| Compound | Symmetry | System | Method | Result |
|---|---|---|---|---|
| NbAs (niobium monoarsenide) | I4_1md | suspended (001)-oriented film, 0.59 nm in thickness,, 4-atomic-layer slab, asymmetric termination, ordered Cl adsorption on the Nb-terminated top side at a coverage of 8.3 × 10¹⁴ atoms/cm² | r2SCAN meta-GGA | density of states at the Fermi energy per conductor atom 0.626 states/(eV atom) |
| Al3Sc | Pm-3m | free-standing 0.24 nm thick (111) film, 1 atomic layer | PBEsol on rescaled r2SCAN geometries | density of states at the Fermi level 1.03 states/(eV atom) |